Simulation summary

Sc3Si4Bi3 [Pmmn] | r²SCAN+rVV10 | formation energy: -0.4 eV/atom
SrMg2In2N4 [P-3m1] | r2SCAN meta-GGA | formation energy: -0.6 eV/atom
HoCrCoSi2 [P4/nmm] | r2SCAN meta-GGA | formation energy: -0.7 eV/atom
VSI [C2/m] | r²SCAN+rVV10 | formation energy: -1.0 eV/atom
TeO3 [R-3] | r²SCAN+rVV10 | formation energy: -0.9 eV/atom [experimental value: TeO3 (R-3c): formation enthalpy -348 kJ/mol, or -0.902 eV/atom (298 K)]
MgNi3S4 [R-3m] | r2SCAN meta-GGA | formation energy: -0.7 eV/atom
BiSbS [C2/m] | r2SCAN meta-GGA | formation energy: -0.2 eV/atom
FeCo2Pd3 [P-3m1] | r2SCAN meta-GGA | formation energy: 0.0 eV/atom
Mg2B5 [P6/m] | r2SCAN meta-GGA | formation energy: -0.1 eV/atom
LuFe6Co4Si2 [Immm] | r2SCAN meta-GGA | formation energy: -0.3 eV/atom
CuGa3O5 [P63mc] | r2SCAN meta-GGA | formation energy: -1.6 eV/atom
Pd2AuGaO5 [C2/m] | r²SCAN+rVV10 | formation energy: -0.9 eV/atom